Calculated properties

- LiCaMgAlS₄ (space group Pc): r²SCAN, for one domain at 0 K unsigned longitudinal piezoelectric modulus d in the c direction 46.9 pC/N
- Al₃SnGeSb₃ (space group R3m), temperature: 300: r²SCAN+rVV10 LTC in the direction of easiest heat flow at room temperature from the phonon Boltzmann equation at the r2SCAN level 39.47 W/m·K, lattice contribution to the thermal conductivity at room temperature (directional average, single isotope per element, r2SCAN + BTE) 36.58 W/m·K, four-phonon (4ph) share of scattering among the phonons responsible for heat transport at room temperature from the Peierls–Boltzmann equation in r2SCAN 19.9 %, r2SCAN BTE mean free path Λ50 at 50% thermal conductivity accumulation at room temperature 518.7 nm, a-axis lattice thermal conductivity at room temperature (r2SCAN, phonon BTE) 39.47 W/m·K, r2SCAN lattice thermal conductivity κL in the b direction at room temperature from the phonon Boltzmann equation 39.47 W/m·K
- CoNi₄Be₈ (space group R-3m): the RPA on formation and cohesion (on r²SCAN's orbitals) (remark: from ferromagnetic hcp Co) formation energy E_f at the RPA level -0.31 eV per atom
- LaGd₄Y₃O₈Te₂F₄ (space group P4mm): DFT (r2SCAN) largest atom-resolved magnetic moment 6.86 Bohr magnetons, min(E_non-FM) − EFM -2 meV per magnetic atom